formula & symmetry & functional & result \\
\hline
Ta3RuN & Cmcm, orthorhombic & r²SCAN & mean Bader charge on tantalum atoms 1.20 e; mean Bader charge on ruthenium atoms -1.69 e; mean Bader charge on nitrogen atoms -1.90 e \\
KLiHg2Br6 & R-3, rhombohedral & r2SCAN+rVV10 & formation enthalpy -1.02 eV per atom \\